Calculated properties

Formula, Space group, System, Method, Result, lab value
Ga11SnP4As4Sb4, Cm, -, r2SCAN, calculated maximum gap around the Fermi energy 0.210 eV; calculated E_LUMO − E_HOMO 0.000 eV, -
In4Ga3P3Sb4, P1, "Mg-on-In substitution (site 2 of 4), 1 in 8", r2SCAN, calculated maximum gap around the Fermi energy 0.213 eV; calculated E_LUMO − E_HOMO 0.000 eV, -
beta-Si3N4, P63/m, -, PBE0, calculated maximum gap around the Fermi energy 6.657 eV; calculated E_LUMO − E_HOMO 6.657 eV, Si3N4 (amorphous): band gap 5.0 eV (stoichiometric)
Mg2CdZn2O5, C2, "neutral Mg vacancy, 30-atom cell", revPBE0, calculated maximum gap around the Fermi energy 1.819 eV; calculated E_LUMO − E_HOMO 0.819 eV; net spin magnetization integrated over the cell 2 μB; maximum local spin moment 0.664 μB, -